Calculations on rhombohedral KMnVO4 (space group R-3, rhombohedral) with a learned potential, harmonic, on a structure that the potential relaxed and DFT didn't yield a wavenumber of the lowest-lying q = 0 optical phonon computed with an ML potential (negative for an unstable mode) of 93 cm-1, a ML-potential frequency of the top Gamma-point phonon excluding the LO shift of 935 cm-1, a minimum phonon frequency over cell-doubling q-points with a machine-learned interatomic potential (negative values denote imaginary frequencies) of 28 cm-1, a frequency of the most unstable phonon mode with a machine-learned interatomic potential (negative, or 0 if all modes are stable) of 0 cm-1, a highest phonon frequency from a machine-learned interatomic potential of 939 cm-1 and an average phonon frequency from a machine-learning interatomic potential of 341 cm-1.
With a learned potential, harmonic, on a structure that the potential relaxed and DFT didn't, we obtain for monoclinic FeTi2NbO8 (space group C2/m, monoclinic) a wavenumber of the lowest-lying q = 0 optical phonon computed with an ML potential (negative for an unstable mode) of -185 cm-1, a ML-potential frequency of the top Gamma-point phonon excluding the LO shift of 847 cm-1, a minimum phonon frequency over cell-doubling q-points with a machine-learned interatomic potential (negative values denote imaginary frequencies) of -179 cm-1, a frequency of the most unstable phonon mode with a machine-learned interatomic potential (negative, or 0 if all modes are stable) of -185 cm-1 and a highest phonon frequency from a machine-learned interatomic potential of 868 cm-1.
With a learned potential, harmonic, on a structure that the potential relaxed and DFT didn't, we obtain for tetragonal ScZrH6 (space group P4/mmm, tetragonal) a wavenumber of the lowest-lying q = 0 optical phonon computed with an ML potential (negative for an unstable mode) of -618 cm-1, a ML-potential frequency of the top Gamma-point phonon excluding the LO shift of 1301 cm-1, a minimum phonon frequency over cell-doubling q-points with a machine-learned interatomic potential (negative values denote imaginary frequencies) of -669 cm-1, a frequency of the most unstable phonon mode with a machine-learned interatomic potential (negative, or 0 if all modes are stable) of -669 cm-1 and a highest phonon frequency from a machine-learned interatomic potential of 1391 cm-1.
Calculations on tetragonal Ta4NiSi (space group I422, tetragonal) with a learned potential, harmonic, on a structure that the potential relaxed and DFT didn't yield a wavenumber of the lowest-lying q = 0 optical phonon computed with an ML potential (negative for an unstable mode) of 96 cm-1, a ML-potential frequency of the top Gamma-point phonon excluding the LO shift of 411 cm-1, a minimum phonon frequency over cell-doubling q-points with a machine-learned interatomic potential (negative values denote imaginary frequencies) of 73 cm-1, a frequency of the most unstable phonon mode with a machine-learned interatomic potential (negative, or 0 if all modes are stable) of 0 cm-1, a highest phonon frequency from a machine-learned interatomic potential of 412 cm-1 and an average phonon frequency from a machine-learning interatomic potential of 188 cm-1.